Calculated properties

Compound  Space group  Case  Theory  Remark  Surface energy [J/m²]
KBa6SrBi3Te3  No. 146  (01-12) face  r2SCAN+rVV10  perhaps lowered by a distortion  0.6
α-lithium gallate  No. 166  (0001) face, alternative slab cut  r2SCAN+rVV10  may be polar  3.6